First-principles data

ScAl3(100) (Pm-3m) on top of Y2SiO5(10-1) (C2/c) was studied in r2SCAN+rVV10, where its d_min (film–substrate) equals 1.83 Å and its interface dipole equals 1.55 eV.
P63/mmc Ti2AlN(10-10) on F-43m CdSe(110) was studied in r2SCAN+rVV10, where its d_min (film–substrate) equals 2.43 Å and its interface dipole equals -0.341 eV.
Within r2SCAN+rVV10, ZrAl3(101) (I4/mmm) on top of MoO3(100) (Pnma) is found to have a d_min (film–substrate) of 1.74 Å and an interface dipole of -2.31 eV.
PbTiO3(100) (Pm-3m) on top of MgAl2O4(100) (Fd-3m) was studied in r2SCAN+rVV10, where its d_min (film–substrate) equals 1.84 Å.
LiB3O5(100) (Pna21) on top of SiO2(10-10) (P3221) was studied in r2SCAN+rVV10, where its d_min (film–substrate) equals 1.35 Å.
Within r2SCAN+rVV10, TiAl3(101) (I4/mmm) on top of CaMgC2O6(10-14) (R-3) is found to have a d_min (film–substrate) of 1.92 Å and an interface dipole of 1.30 eV.
Within r2SCAN+rVV10, Rh2S3(100) (Pbcn) on top of Si(100) (Fd-3m) is found to have a d_min (film–substrate) of 2.17 Å and an interface dipole of 0.267 eV.
YCu5(10-10) (P6/mmm) on top of Ni3Sn4(100) (C2/m) was studied in r2SCAN+rVV10, where its d_min (film–substrate) equals 2.42 Å.